{"formula": "wurtzite GaN", "sg": "P63mc", "case": "Os on Ga's site, charge +1, atom: N with 1 Os at 1.96 Å and 3 Ga at 1.98 to 1.99 Å, 2.0 Å from the defect", "xc": "r2SCAN", "Bader charge of N (ground state) [e]": -1.42, "change in the Bader charge of N (from the perfect crystal) [e]": 0.19}